Simulation summary

crystal; space group; theory; volume [Å³ per atom]
LiNbO3-type ZnGeO3; R3c; DFT (PBEsol); 9.6